* hydroxylated wurtzite ZnO(0001), with 5.6 bridging OH per nm², surface Zn atom (bonded to 4 O; 1.3 Å below the adsorbate-free surface's top heavy atom; one of 2 alike) beside intact adsorbed EtOH, coverage 0.92 per nm²: r2SCAN ΔSCF on r2SCAN+rVV10 geometries (remark: the slab has an unscreened polarization field; at best metastable, as a reacted form is lower; a bond of the surface opens) final-state contribution to the Zn 2p3/2 core-level shift relative to the substrate peak 0.18 eV